DFT results

compound	case	theory	Si-Ge distance at the transition state (a bond that the reaction forms) [Å]	Si-H distance at the transition state (a bond that the reaction forms, shorter of two) [Å]	Si-H distance at the transition state (a bond that the reaction forms, longer of two) [Å]	Si-Si distance at the transition state (a bond that the reaction breaks) [Å]	Si-H distance at the transition state (a bond that the reaction breaks) [Å]	Ge-H distance at the transition state (a bond that the reaction breaks) [Å]
hydrogen-terminated Si(001)-2×1 surface	reaction Si3H8(g) + H* → Si2H5* + SiH4(g) (exchange with a surface group; the molecule's Si atom gives one of its own H atoms to the leaving group, and takes the surface's) at a surface Ge atom next to Ge, in-plane supercell area 2.36 nm²	r²SCAN+rVV10	3.45	1.62	2.09	2.84	1.67	1.58